DFT results

Formula, Case, Method, Remark, Estimated outward kinetic energy of the ejected AlF3 after a recoil of 12.74 eV [eV], Estimated outward kinetic energy of the ejected AlF3 after a recoil of 13.64 eV [eV], Estimated outward kinetic energy of the ejected AlF3 after a recoil of 15.63 eV [eV]
"initially bare Al(111), then modified (added F: 21.8 per nm²)", "recoil ejection of AlF from the surface, kick along the outward normal to the group AlF as a whole with ligands that it shared with its neighbours, which has 3 Al-Al, 5 Al-F and 1 F-Al bonds to the surface and whose Al lies 1.01 Å below the highest atom, 0.83 nm² cell at 0 K", r2SCAN molecular dynamics, not checked against measurements, 1.16, 2.65, 4.31